With DFT-r2SCAN, we obtain for Pb2SnSe3 (space group I4/mmm) an atomic volume of 28.8 Å^3/atom.
With DFT-PBEsol, we obtain for the (11-20) face of Li4Ag2InBi (space group R3m, No. 160) (9.3 Å thick film) a calculated bandgap energy of 0.00 eV.
With DFT-PBE, we obtain for the (11-20) face of TaNbCN (space group R3m, No. 160) (6.3 Å thick film) a surface energy per unit area of 2.70 J/m².
Calculations on the (100) face of GaAl2As3 (space group I-4m2, No. 119) (6.0 Å thick film) with DFT-PBEsol yield an E_vac − E_CBM of 5.06 eV.
Calculations on a sheet of ZrTe2 (space group P-3m1) (3 layers) with DFT (LDA) yield a DOS near EF (about ±0.2 eV) of 0.326 states/eV per atom.
With DFT-PBEsol, we obtain for chalcopyrite ZGP (space group I-42d, No. 122) (remark: doubtful: it includes the strain energy of another functional's geometry) a formation enthalpy of -0.21 eV/atom. Measurements on it find a formation enthalpy of -0.251 eV/atom.
With DFT-PBEsol, we obtain for the (110) face of tetragonal strontium dicarbide (8.7 Å thick film) an E_vac − E_VBM of 4.60 eV.
With DFT-r2SCAN, we obtain for neutral W_Mo in WMoGe2Si2 (space group C2/m, No. 12) (36-atom supercell, referenced to the pure elements) (remark: doubtful: it includes the strain energy of another functional's geometry) an E_f of 0.54 eV.
With DFT-r2SCAN, we obtain for InGa2AlAs4 (space group Cm) a formation enthalpy of -0.46 eV/atom.
Calculations on In_Ge (site 5 of 6) in ordered Ge0.75Si0.25 (space group P3m1, No. 156) (1 out of 24) with SCAN (remark: doubtful: it includes the strain energy of another functional's geometry) yield a substitution energy of 0.73 eV.
Calculations on Ge_In in InGa4P2As3 (space group R3m, No. 160) (1 out of 4) with DFT-PBE yield a substitution energy of 0.60 eV.
Calculations on LiCuIn4 (space group I422) with MACE-MPA-0 (machine-learned potential) yield a minimum optical phonon frequency ω_min at the Γ point (imaginary modes negative) of 51.17 1/cm.
Calculations on Si4C3Ge (space group P-4m2, No. 115) with DFT-PBEsol yield a DOS near EF (about ±0.4 eV) of 0.172 states/eV per atom.
With r²SCAN+rVV10, we obtain for the (010) surface of orthorhombic PtSi (space group Pnma) (7.2 Å film) (remark: doubtful: it includes the strain energy of another functional's geometry) a surface energy per unit area of 1.84 J/m².
With PBE+D3(BJ), we obtain for the (110) face of AgPAsI (space group Pmm2, No. 25) (11.0 Å thick film) (remark: doubtful: it includes the strain energy of another functional's geometry) a surface energy per unit area of 0.07 J/m².
Calculations on Au2Ag3Pd3In2 (space group Pm, No. 6) with SevenNet-l3i5 (machine-learned potential) yield a formation enthalpy of -0.09 eV/atom.